scalar-relativistic r2SCAN run on B + C system (two neutral atoms in free space), lowest electronic state found, relative to the separated-atom limit (remark: not checked against measurements) finished: interaction energy (0.25 Å apart) = 504.7 eV, interaction energy (0.3 Å apart) = 335.9 eV, interaction energy (0.35 Å apart) = 233.0 eV, interaction energy (0.4 Å apart) = 167.8 eV, interaction energy (0.45 Å apart) = 125.0 eV, interaction energy (0.5 Å apart) = 95.68 eV
r2SCAN+rVV10 run on hydrogen-free silicon oxycarbide glass with 9 atomic percent carbon (simulated as Si42C10O64), reaction Si-C + NH3 → Si-NH2 + H-C of one molecule with one Si-C bond, at one 1.94 Å bond picked for a low transition state, with the attacked Si bonded to 3 O and 1 C, and the leaving C to 4 Si at angles of 106°, 110° and 114° to the bond, before the molecule comes (remark: the glass is a bond-switching model) finished: Bader charge of the attacked Si = 3.09 e, Bader charge of the leaving C = -2.74 e
r2SCAN+rVV10 run on CuCl2 bulk in C2/m, etch reaction CuCl2(s) + 2 CO(g) → CuCl2(CO)2(g) finished: overall reaction energy per atom removed = 0.74 eV
ωB97M-V/SMD//B3LYP-D4 run on aqueous cleavage of the Si-O bond of Si(OSi(OH)3)F2-OSi(OH)3 (a cluster model of SiO2) by F⁻, with 3 extra explicit water molecules and 1 M etchant, via an associative route (remark: this method missed its lab check) finished: gas-phase electronic part of the Gibbs energy barrier at 25 °C = 124.1 kJ/mol, continuum solvation part of the Gibbs energy barrier at 25 °C = -70.1 kJ/mol, zero-point part of the Gibbs energy barrier at 25 °C = -10.5 kJ/mol, thermal enthalpy part of the Gibbs energy barrier at 25 °C = -4.0 kJ/mol, entropic (-TΔS) part of the Gibbs energy barrier at 25 °C = 8.7 kJ/mol